Calculated properties

HfNb2VC4 in R3m (biaxially strained by +0.5% in the (0001) plane) was studied in MACE-MPA-0 (machine-learned potential), where its energy relative to the unstrained cell equals 0.922 meV/atom and its mean in-plane stress, positive in tension equals 2.650 GPa.
Within MACE-MPA-0 (machine-learned potential), InAlO3 in R3c (biaxially strained by +1% in the (0001) plane) is found to have an energy relative to the unstrained cell of 2.720 meV/atom and a mean in-plane stress, positive in tension of 4.125 GPa.
MnFeNi in Imm2 (biaxially strained by -2.4% in the (001) plane) was studied in MEAM (force field), where its energy relative to the unstrained cell equals 10.88 meV/atom and its mean in-plane stress, positive in tension equals -6.219 GPa.
Within DFT-PBE, Ba3TaTi2O9 in P4/mmm (-3% uniaxial strain along [110]) is found to have an energy relative to the unstrained cell of 10.36 meV/atom and a uniaxial stress, positive in tension of -8.140 GPa.
Within rigid-ion Morse (force field), Zr3GeO8 in Immm (uniaxial strain ε = -1% along [010]) is found to have an energy relative to the unstrained cell of 1.911 meV/atom and a uniaxial stress, positive in tension of -5.177 GPa.
LaAgO2 in P-6m2 (-4.5% biaxial strain in the (0001) plane, other dimensions held) was studied in DFT-r2SCAN (remark: doubtful: it includes the strain energy of another functional's geometry), where its energy relative to the unstrained cell equals 35.67 meV/atom.
Within DFT-PBEsol, YRh3C in Pm-3m (uniaxial strain ε = -1.5% along [111]) is found to have an energy relative to the unstrained cell of 2.317 meV/atom and a uniaxial stress, positive in tension of -3.449 GPa.
Within PET-OMAD-S+D3(BJ) (machine-learned potential), Ga8N5P3 in P3m1 (biaxially strained by +3% in the (0001) plane) is found to have an energy relative to the unstrained cell of 18.11 meV/atom and a mean in-plane stress, positive in tension of 6.582 GPa.
Within DFT-PBE, HfZrSn2S8 in C2/m (+1% uniaxial strain along [010], other dimensions held) is found to have an energy relative to the unstrained cell of 0.481 meV/atom and a uniaxial stress, positive in tension of 0.717 GPa.
SnSi3CGe3 in Cm (+3% biaxial strain in the (001) plane, other dimensions held) was studied in GFN1-xTB (tight binding), where its energy relative to the unstrained cell equals 21.75 meV/atom and its mean in-plane stress, positive in tension equals 5.302 GPa.
calcium boride (CaB6) in Pm-3m ((110)-plane biaxial strain: +2.4%, cell clamped out of plane) was studied in DFT-HSE06 (remark: doubtful: it includes the strain energy of another functional's geometry), where its energy relative to the unstrained cell equals 14.44 meV/atom.
Within PET-OMat-S (machine-learned potential), hafnium titanate (HfTiO4) in P21 (biaxially strained by +1.6% in the (001) plane) is found to have an energy relative to the unstrained cell of 6.368 meV/atom and a mean in-plane stress, positive in tension of 5.718 GPa.